Calculated properties

Na10TaW2SbS16 (#82) | DFT-r2SCAN | magnetic moment: 0.00 μB/atom